Simulation summary

With r2SCAN ΔSCF on r2SCAN+rVV10 geometries, we obtain for a surface Ti atom (bonded to 5 O, and to F of the adsorbate; 1.7 Å below the adsorbate-free surface's top heavy atom; Ti-O 1.89 to 2.03 Å, Ti-adsorbate F 2.07 Å) beside intact adsorbed MoF6 on hydroxylated anatase TiO2(001), with 4.7 terminal OH per nm² (coverage 0.78 per nm²) (remark: its lab check passed, but had no case like this; the real surface's full reconstruction is left out; its calibration, in a metal, may not carry over; at best metastable, as a reacted form is lower; less sure for a transition metal in a compound) a BE(Ti 2p3/2) relative to E_vac of the surface prior to adsorption (single-line experimental calibration) of 463.81 eV.